Calculated properties

We ran r2SCAN+rVV10 on the reaction MoCl5 → MoCl4* + Cl* at a full inhibitor layer of diethyl sulfide (bound by Et2S → C2H5S* + C2H5*; 2.6 per nm²), less one molecule per cell, on bare (110) face of molybdenum (surface cell area 1.54 nm²) (remark: an unconfirmed saddle; the inhibitors move aside, over an unknown barrier; the reference layer relaxed to a lower form) and found that its atoms-in-molecules (AIM) charge of the reacting Cl atom at the transition state is -0.65 e.
When the etch step *PtCl + *Cl → PtCl2(g) (the Pt is an adatom, and takes Cl from the terrace) on (111) surface of platinum carrying 5.6 Cl per nm² on the terrace (1.07 nm² supercell) is calculated with r2SCAN+rVV10 (remark: its electronic state is in doubt; the saddle may be that of another motion), the atomic charge of the reacting Cl atom at the transition state from Bader analysis is -0.32 e.
When the etch step *Ir + *Cl → IrCl(g) (the Ir is an adatom, and takes Cl from the terrace) on (111) surface of iridium carrying 1.0 Cl per nm² on the terrace (1.02 nm² supercell) is calculated with r2SCAN+rVV10 (remark: the saddle may be that of another motion), the atomic charge of the reacting Cl atom at the transition state from Bader analysis is -0.43 e.
We ran r2SCAN+rVV10 on the etch step ClF3(g) → ClF2 (near the surface, with no covalent bond to it) + F (on 1 C), where the ClF2 is held as an anion (ClF3 breaking its Cl-F bond) on free sheet of graphene (1.30 nm² supercell) and found that its atomic charge of the reacting Cl atom at the transition state from Bader analysis is 0.62 e and its atomic charge of the reacting F atom at the transition state from Bader analysis is -0.51 e.
We ran r2SCAN+rVV10 on the etch step *RuO2Cl + *Cl → RuO2Cl2(g) (the Ru is an adatom, and takes Cl from the terrace) on Ru(0001) with 6.0 Cl per nm² on its terrace (1.01 nm² cell) (remark: the saddle may be that of another motion) and found that its atomic charge of the reacting Cl atom at the transition state from Bader analysis is -0.47 e.